Simulation summary

## near-interface Si2O≡Si• center with added Cl in Al2O3/Si(001), 0.6 Å above the lower Si(001)/Al2O3 interface, in the Si, interface 2
HISS results
remark: one site in one model; shallow levels aren't counted; a lower structure may be missing
most stable charge state over the full Si bandgap: 0.00 e

## Si dangling bond (backed by two Si and one O) with As in place of the Si near the interface of HfO2/SiO2 on Si(001), 0.6 Å deep in Si, interface 1, top SiO2/Si(001) interface
HSE06 results
remark: one site in one model; shallow levels aren't counted
most stable charge state over the full Si bandgap: 0.00 e

## nitrogen dangling bond with two Si back-bond neighbors near the interface between nitrided SiO2 and Si(001), in the amorphous SiO2, 2.0 Å away from interface 2
TASK results
remark: one site in one model; shallow levels aren't counted
most stable charge state over the full Si bandgap: -1 e

## interstitial H near the Si(001)/Si3N4 interface, 0.5 Å deep in the Si from interface 1, bonds to 1 N at charge +1 vs. 2 Si at charge -1
HSE06 results
remark: one site in one model; shallow levels aren't counted
most stable charge state over the full Si bandgap: 1 e

## dangling bond on a Si atom back-bonded to three Si atoms, with H added, near the interface between HfO2 and Si(001), 0.6 Å deep in Si, interface 1, top HfO2/Si(001) interface
r2SCAN results
remark: one site in one model; shallow levels aren't counted; a lower structure may be missing
most stable charge state over the full Si bandgap: 0.00 e

## Si4O5N2 on Si(001), Si dangling bond (backed by three Si, a centre of the Pb family) with added Cl near the interface, 0.9 Å into the Si from interface 1
r2SCAN results
remark: one site in one model; shallow levels aren't counted; a lower structure may be missing
most stable charge state over the full Si bandgap: 0.00 e

## interstitial H near the interface of Hf0.5Zr0.5O2/SiO2 on Si(001), 4.8 Å into the amorphous Hf0.5Zr0.5O2 from interface 2, the first interface of SiO2 with Hf0.5Zr0.5O2, bonded to 1 O at charge +1, bonded to 1 Hf + 2 Zr at charge -1
TASK results
remark: one site in one model; shallow levels aren't counted
most stable charge state over the full Si bandgap: -1 e

## Si dangling bond (backed by two N and one O) with added F near the interface of Si2N2O on Si(001), in the amorphous Si2N2O, 3.4 Å away from interface 2
HISS results
remark: one site in one model; shallow levels aren't counted; a lower structure may be missing
most stable charge state over the full Si bandgap: 0.00 e

## O vacancy near the interface of ZrO2/SiO2 on the Si(001) substrate, SiO2 side of interface 1 between the upper Si(001) surface and amorphous SiO2, depth 2.2 Å, site coordinated to 2 Si
TASK results
remark: one site in one model; shallow levels aren't counted
most stable charge state over the full Si bandgap: 0.00 e